Calculations on BaSrZr₂O₆ [Pmm2, no. 25] (uniaxially strained by -2% along [100]) with PBEsol yield an energy relative to the unstrained structure of 5.132 meV per atom and a uniaxial stress σ (positive in tension) of -5.355 GPa.

Calculations on GaBNAs [P-6m2] (-1% uniaxial strain along [11-20]) with PET-OMAD-S+D3(BJ) (machine-learned potential) yield an energy relative to the unstrained structure of 1.413 meV per atom and a uniaxial stress σ (positive in tension) of -3.100 GPa.

Calculations on Nb₈As₃P₅ [Cm, no. 8] ((001) plane strained biaxially by +2%) with PBEsol yield an energy relative to the unstrained structure of 11.72 meV per atom and an average in-plane normal stress (+ tensile, − compressive) of 5.734 GPa.

With Stillinger-Weber (force field), we obtain for CdHg₄S₅ [I4̄m2, no. 119] (uniaxially strained by +3% along [110]) an energy relative to the unstrained structure of 3.996 meV per atom and a uniaxial stress σ (positive in tension) of 1.737 GPa.

Calculations on YRe₂SiC [Cmcm, no. 63] (under +3.6% shear between [010] and [001]) with PET-OMat-S (machine-learned potential) yield an energy relative to the unstrained structure of 4.443 meV per atom and a stress in shear of 2.576 GPa.

Calculations on HfTi₄N₅ [R3̄m, no. 166] (uniaxially strained by +0.75% along [112̄0]) with SevenNet-l3i5 (machine-learned potential) yield an energy relative to the unstrained structure of 0.558 meV per atom and a uniaxial stress σ (positive in tension) of 2.369 GPa.

With MACE-MPA-0 (machine-learned potential), we obtain for TiO2-II [Pbcn] (+0.8% uniaxial strain along [001]) an energy relative to the unstrained structure of 0.511 meV per atom and a uniaxial stress σ (positive in tension) of 1.919 GPa.

With PET-OMAD-S (machine-learned potential), we obtain for Sn3GeSi2N8 [Imm2] (-2.4% biaxial strain in the (010) plane) an energy relative to the unstrained structure of 19.88 meV per atom and an average in-plane normal stress (+ tensile, − compressive) of -11.89 GPa.

Calculations on 2H-tungsten(IV) selenide ((0001) plane strained biaxially by -3%) with PBE+D3(BJ) yield an energy relative to the unstrained structure of 28.15 meV per atom and an average in-plane normal stress (+ tensile, − compressive) of -7.905 GPa.

Calculations on Cd₂Al₃GaS₈ [C2, no. 5] ((010) plane strained biaxially by +4.5%) with PET-OMAD-S (machine-learned potential) yield an energy relative to the unstrained structure of 11.38 meV per atom and an average in-plane normal stress (+ tensile, − compressive) of 1.736 GPa.

Calculations on W₄Se₇Te [Pm, no. 6] ((001) plane strained biaxially by +0.8%) with PBE+D3(BJ) yield an energy relative to the unstrained structure of 1.706 meV per atom and an average in-plane normal stress (+ tensile, − compressive) of 1.711 GPa.

With PBE, we obtain for K4HgCS [R3m] (-2% biaxial strain in the (0001) plane) an energy relative to the unstrained structure of 3.843 meV per atom and an average in-plane normal stress (+ tensile, − compressive) of -1.053 GPa.

Calculations on a 2D form of HfTe₅ (hafnium pentatelluride) (in-plane εxx = εyy = +1.5%) with PET-MAD-S 1.6 (machine-learned potential) yield an energy relative to the unstrained structure of 3.829 meV per atom and an avg. in-plane σ2D (tension > 0) of 0.859 N/m.

With Tersoff (force field), we obtain for GeSi₄ [Cm, no. 8] (under biaxial strain of +1% in the (100) plane, other dimensions fixed) an energy relative to the unstrained structure of 2.866 meV per atom and an average in-plane normal stress (+ tensile, − compressive) of 2.184 GPa.

With GFN1-xTB (tight binding), we obtain for W₂S₃Se [Cm, no. 8] (uniaxially strained by -0.5% along [010]) an energy relative to the unstrained structure of 0.256 meV per atom and a uniaxial stress σ (positive in tension) of -0.973 GPa.

With r2SCAN, we obtain for 10H-SiC [P3m1] (+1% uniaxial strain along [1-100]) an energy relative to the unstrained structure of 1.571 meV per atom and a uniaxial stress σ (positive in tension) of 4.941 GPa.

Calculations on CoFeNi₂ [P4mm, no. 99] (uniaxially strained by +1% along [001]) with MACE-MPA-0 (machine-learned potential) yield an energy relative to the unstrained structure of 0.587 meV per atom and a uniaxial stress σ (positive in tension) of 1.698 GPa.

With HSE03, we obtain for BiSbTe3 [R3m] (+3% shear strain between [11-20] and [1-100]) (remark: doubtful: it includes the strain energy of another functional's geometry) an energy relative to the unstrained structure of 3.071 meV per atom.

With GFN1-xTB (tight binding), we obtain for SnGe [R3̄m, no. 166] (under biaxial strain of -4.5% in the (112̄0) plane, other dimensions fixed) an energy relative to the unstrained structure of 43.65 meV per atom and an average in-plane normal stress (+ tensile, − compressive) of -5.669 GPa.

Calculations on HfWCoSi₂ [I4̄m2, no. 119] ((001) plane strained biaxially by +1.5%) with PET-OMat-S (machine-learned potential) yield an energy relative to the unstrained structure of 3.783 meV per atom and an average in-plane normal stress (+ tensile, − compressive) of 2.510 GPa.

With PBE+D3(BJ), we obtain for Bi₂TeI [R3̄m, no. 166] ((0001) plane strained biaxially by -1.5%) an energy relative to the unstrained structure of 2.400 meV per atom and an average in-plane normal stress (+ tensile, − compressive) of -0.726 GPa.

With PET-MAD-S 1.6 (machine-learned potential), we obtain for BaPd5 [P6/mmm] (+2.25% shear strain between [11-20] and [1-100]) an energy relative to the unstrained structure of 1.057 meV per atom and a stress in shear of 0.797 GPa.

Calculations on Bi₃SbSeTe₅ [Pm, no. 6] (uniaxially strained by -2.4% along [100], zero transverse strain) with PBE+D3(BJ) yield an energy relative to the unstrained structure of 4.640 meV per atom and a uniaxial stress σ (positive in tension) of -1.952 GPa.

Calculations on Re [P63/mmc] (+1% uniaxial strain along [0001]) with EAM (force field) yield an energy relative to the unstrained structure of 2.606 meV per atom and a uniaxial stress σ (positive in tension) of 5.680 GPa.